Simulation summary

N_O near the interface of the SiO₂-capped polar faces of Al₀.₂₅Ga₀.₇₅N, SiO₂/Al₀.₂₅Ga₀.₇₅N interface #2 (N-polar, (0001̄)), 5.5 Å on the amorphous SiO₂ side, bonded to 2 Si by DFT-r2SCAN (remark: one site in one model; the same calculation in HSE06 missed its lab check) => ε(+1/0) − E_VBM, Al₀.₂₅Ga₀.₇₅N 1.66 eV
interstitial H near Si₃N₄ on polar Al₀.₂₅Ga₀.₇₅N faces, within amorphous Si₃N₄, 5.7 Å from interface 2, where it meets the (0001̄) nitrogen face of Al₀.₂₅Ga₀.₇₅N, attached to 1 N at charge +1 versus 1 Si at charge -1 by TASK (remark: one site in one model; one charge is only metastable; its rebonding leaves an atom further out short of a bond; the H stays a proton, with its electrons on the stack's own atoms; the same calculation in HSE06 missed its lab check) => ε(+1/0) − E_VBM, Al₀.₂₅Ga₀.₇₅N 4.28 eV
O-vacancy defect near the interface between Al₂O₃ and Al₀.₂₅Ga₀.₇₅N(0001), z = 0.8 Å into the a-Al₂O₃ from interface 1, Al₀.₂₅Ga₀.₇₅N Ga face (0001) against amorphous Al₂O₃, coordinated by 2 Al and 1 Ga by DFT-r2SCAN (remark: one site in one model; a metastable level in HSE06; a lower structure may be missing; the same calculation in HSE06 missed its lab check) => ε(+2/+1) − E_VBM, Al₀.₂₅Ga₀.₇₅N 1.61 eV